Calculated properties

W2IrPt (Pmmm) by PET-OMat-S (machine-learned potential) → bulk modulus B 299 GPa